[HSE06 (relaxed in HSE06)] interstitial H in amorphous InGaZnO4 of low density (5.24 g/cm³), 168-atom sample no. 5, Fermi level at the conduction band minimum, against ½H2 (remark: a learned potential made the glass; not checked against measurements): formation energy of the most favorable site in the +1 charge state = -0.86 eV, formation energy at the energetically preferred site for net charge -1, taking only the hydride form for the -1 state = 0.44 eV, formation energy of a hydroxyl with two nearby trapped electrons at the most stable site in charge state -1 = -0.11 eV